| crystal | space group | case | theory | remark | result |
|---|---|---|---|---|---|
| RbPrSe2 | R-3m | pressure: 1.5 GPa | DFT-r2SCAN | - | spin polarization ratio near the Fermi energy 100 % |
| CoCu4In | F-43m | - | DFT-r2SCAN | doubtful: the cells may be in different spin or electronic states, so their differences needn't come from the stated change | spin polarization ratio near the Fermi energy -60.74 %; largest single-site spin moment (m_max) 1.794 μB |
| FePdP | P4/nmm | - | DFT-PBEsol | doubtful: two programs disagree under PBEsol | spin polarization ratio near the Fermi energy -29.85 % |
| Hf5Fe4Ga | P4/mmm | - | DFT-r2SCAN | doubtful | spin polarization ratio near the Fermi energy 19.96 % |
| BaSr3Ce2O6 | C2 | - | DFT-PBEsol | - | spin polarization ratio near the Fermi energy 56.35 %; largest single-site spin moment (m_max) 0.834 μB |
| Rb2TlRuF6 | Fm-3m | - | DFT-PBEsol | - | spin polarization ratio near the Fermi energy -99.98 %; largest single-site spin moment (m_max) 0.822 μB |
| Pd2Co3Pt2Ni | I-4m2 | -0.75% biaxial strain in the (100) plane | DFT-PBEsol | - | spin polarization ratio near the Fermi energy -64.60 %; largest single-site spin moment (m_max) 1.907 μB; E(ε) − E(0) 1.370 meV per atom; mean biaxial stress (tension positive) -2.344 GPa |
| RbCuGaF6 | P312 | - | rev-vdW-DF2 | - | spin polarization ratio near the Fermi energy -100 %; largest single-site spin moment (m_max) 0.738 μB |